First-principles data

## ordered Hf0.5Zr0.5O2 (Pc), F_O–N_O complex, polar orthorhombic phase, Hf and Zr in alternate (001) planes, charge -1, spin 1/2, on the O site with 1 Hf and 2 Zr at a mean 2.11 Å and the O site with 2 Hf and 2 Zr at a mean 2.19 Å, about C1 symmetry, nucleus: Zr with 6 O at 2.11 to 2.41 Å and 1 F at 2.17 Å, with the most spin
r2SCAN on HSE06 geometries results
remark: not checked against measurements
e²qQ/h (⁹¹Zr): 21.3 MHz